Computed values

formula  system  functional  remark  charge state of lowest formation energy for EF from Ev to Ec of 4H-SiC [e]
polar-face SiO2/4H-SiC structure with one Si atom near the interface replaced by P  within the 4H-SiC layer, 1.4 Å from its C-polar (000-1) face adjoining SiO2 at interface 2, site bonded to 4 C  TASK  one site in one model; shallow levels aren't counted  1